WMo$_2$VSe$_8$ in #25 by DFT (LDA) -> density of states within about 0.4 eV of the Fermi level 0.387 states/eV per atom
YCu$_3$Ga$_2$ in #194, Ga-site Ge, 1 in 12 by r2SCAN+D3(BJ)-ATM -> density of states within about 0.4 eV of the Fermi level 0.390 states/eV per atom
V12MnAl3 in Pmmm, neutral V vacancy (site 2 of 5), 32-atom cell by r2SCAN+rVV10 -> density of states within about 0.4 eV of the Fermi level 1.018 states/eV per atom
PtNi2Cu4 in R3m, Fe substituting for Ni (site 1 of 2), 12.5% Fe by DFT-PBEsol -> density of states within about 0.4 eV of the Fermi level 0.731 states/eV per atom, largest spin moment on one atom 2.905 μB
TiRuNiAl in #216, neutral antisite Al on the Ni sublattice, 32-atom cell by vdW-DF-cx -> density of states within about 0.4 eV of the Fermi level 0.672 states/eV per atom
CrPt$_2$Au in #123, Pt-site Cu, 1 in 16 by BEEF-vdW -> density of states within about 0.4 eV of the Fermi level 0.796 states/eV per atom, spin polarisation near the Fermi level 72.59 %, net spin moment of the cell 26.42 μB, largest spin moment on one atom 3.158 μB
CuMnBr6 in C2/m, neutral Br interstitial, 24-atom cell by rVV10 -> density of states within about 0.4 eV of the Fermi level 0.519 states/eV per atom, largest spin moment on one atom 2.899 μB
ZrPt$_2$S$_2$Te$_4$ in #156 by vdW-DF2 -> density of states within about 0.4 eV of the Fermi level 0.392 states/eV per atom